Computed values

crystal  symmetry  system  theory  remark  result
Aurivillius-phase SrBi2Ta2O9  Cmc21  Gd on Bi's site  HSE  this charge state isn't settled  dNN(Gd–O) at q = +4 2.26 angstrom; Gd off-site displacement, q = +4 0.97 angstrom; dNN(Gd–O) at q = 0 2.26 angstrom; Gd off-site displacement, q = 0 0.06 angstrom
rhombohedral yttrium oxide fluoride  R-3m  substitutional gadolinium on the yttrium site (Gd_Y)  HSE  -  dNN(Gd–O) at q = 0 2.30 angstrom; Gd off-site displacement, q = 0 0.01 angstrom
cubic strontium titanium trioxide  Pm-3m  substitutional gadolinium on the titanium site (Gd_Ti)  r²SCAN  -  dNN(Gd–O) at q = +1 2.14 angstrom; Gd off-site displacement, q = +1 0.19 angstrom; dNN(Gd–O) at q = -1 2.15 angstrom; Gd off-site displacement, q = -1 0.00 angstrom